Simulation summary

| Formula | Space group | Case | Functional | Result |
|---|---|---|---|---|
| (0001) intermetallic YNiZn surface | P6̄2m, hexagonal | spin-paired calculation | DFT-r2SCAN | γ_surf 1.43 J m-2 |
| Sc3Mg4Al | Im-3m | - | r²SCAN, for the best-conducting or the mean polarisation | energy ħω_pl of the lowest plasma resonance (highest-conductivity or mean polarisation) 12.19 eV |
| Sc3GaO6 | Cmc21 | - | DFT-r2SCAN | ΔE_f -3.35 eV atom⁻¹ |
| Ga2 Ge1 N4 Zn1 | Pmn2₁, orthorhombic | temperature: 300, grain: 20 | DFT-PBEsol | c-axis lattice thermal conductivity at room temperature (BTE, PBEsol) 97.57 W m-1 K-1 |